DFT results

r2SCAN+rVV10 gives PbPtBr6 (C2/c) a density of 6.18 g/cm^3, an energy above the convex hull of competing phases of 7 meV/atom and a cohesive energy E_c of 2.89 eV/atom.
r2SCAN+U, with HSE06's ε∞ gives murdochite-type Ni6MnO8 (Fm-3m) a static dielectric constant ε_0 of 10.6.
r2SCAN+rVV10 predicts that Tl2Zr3Te6 (C2/m) has a cell volume per atom of 32.2 Å3/atom.
r2SCAN+rVV10 predicts that a (11-22)-oriented Fe3Al2Ge surface (P63/mmc) has a vacuum work function of 4.34 eV.
a fit to the RPA's screening (on r2SCAN's bands) gives Mg3MoN4 (Pmn21) an inverse screening length μ of 1.33 Å⁻¹.
RPBE gives Ga3Ge (Fm-3m) (remark: relaxed again to a volume 9% larger than its try's) a CO adsorption energy using the revised PBE functional of Hammer, Hansen and Nørskov of -0.01 eV.
r2SCAN with independent particles and G0W0's gap gives orthorhombic calcium titanium trioxide (gap: G0W0, wavelength: 589, thickness: 500) a variation of the optical absorption onset with polarisation of 0.01 eV, an α at λ = 589 nm of 0.00 per μm, a theoretical maximum solar cell efficiency for a film 500 nm thick of 0.0 %, a high-frequency dielectric constant ε_∞ in the independent-particle approximation of 4.82 and an Abbe number of 22.0. In the lab, it shows an electronic permittivity of 6.3 (perovskite).
G0W0@r2SCAN (with r2SCAN's spin-orbit coupling added) gives Hg2CdSeS2 (Cmc21) a theoretical lowest direct energy gap at the G0W0 level including spin–orbit interaction of 0.63 eV and a theoretical E_g,dir − E_g (G0W0+SOC) of 0.00 eV.
r2SCAN predicts that a (100)-oriented CuAu6In2 surface (P42/mnm) has a vacuum work function of 4.62 eV.
r2SCAN gives Li at an interstitial site in ordered Hf0.2Zr0.8N (I4/m) a single-atom lithium binding energy in the host of -4.28 eV, an insertion voltage for a single Li atom of -4.28 V, a volume occupied by a single inserted Li atom of 7.7 Å^3 and a net cell magnetic moment change ΔM for one added Li atom of 0.00 Bohr magnetons.
r2SCAN gives La3CuSiS7 (P63) a density of 4.48 g/cm^3, an energy above the convex hull of competing phases of -54 meV/atom and a cohesive energy E_c of 5.31 eV/atom.
the study of adsorption in HSE06 (starting from r2SCAN's structures) predicts that a (100)-oriented zircon-type praseodymium vanadate surface has an energy of hydrogen adsorption with the Heyd–Scuseria–Ernzerhof (HSE06) functional of -0.19 eV.
r2SCAN predicts that SiBr2Cl (C2/m) has a density of 2.66 g/cm^3, an energy above the convex hull of competing phases of 9 meV/atom and a cohesive energy E_c of 3.16 eV/atom.
r2SCAN+rVV10 gives NiPt2Te2 (C2/c) a theoretical bandgap of 0.00 eV.
r2SCAN gives Sc3Hf2N4 (C2/m) an elongation of the equilibrium crystal habit of 1.12, a Wulff shape flatness of 1.01, an area fraction of the dominant facet family in the Wulff shape of 66 %, an area-weighted mean surface energy from the Wulff construction of 1.54 J/m^2, a formation energy of a 5-nanometer particle of -1.687 eV/atom and a Wadell sphericity of the Wulff polyhedron of 0.81.
HSE06+D3 gives Pd8SiSe15O40 (P1) a theoretical bandgap of 2.85 eV.
RPA, on RPBE's structures gives a (0001)-oriented TaVGeC surface (P-3m1) (sites: 1) a H adsorption energy (RPA) of -0.98 eV, a N adsorption energy (RPA) of -2.07 eV and a RPA adsorption energy of H relative to that of N of 1.09 eV.
HSE06 predicts that Ba3AgCr4(PO4)8 (P1) has a density of 3.80 g/cm^3 and an energy above the convex hull of competing phases of 68 meV/atom.
r2SCAN gives Bi4As2S3 (P-3m1) (remark: or more) a maximum directional electron effective mass of 50 m_e.
RPBE predicts that a (101)-oriented Sc3InS surface (Pnma) has a ΔE_H (RPBE) of -1.16 eV.
r2SCAN predicts that a (110)-oriented ScZnGa2 surface (P4/mmm) has a γ_surf of 1.44 J/m^2.
r2SCAN+rVV10 gives DyCoSn2 (P4/nmm) a cell volume per atom of 21.4 Å3/atom.
r2SCAN gives RbLiZn2O3 (P42/mnm) a theoretical bandgap of 2.53 eV.
r2SCAN+rVV10 gives o'-P2O5 (Pnma) a density of 2.98 g/cm^3, an energy above the convex hull of competing phases of -256 meV/atom and a cohesive energy E_c of 5.21 eV/atom. Experiment gives P2O5 (Pnma) a density of 2.89 g/cm³ (O′ (orthorhombic)). Experiment gives P2O5 (hexagonal, R3c) a cohesive energy of 4.9512 eV per atom (0 K).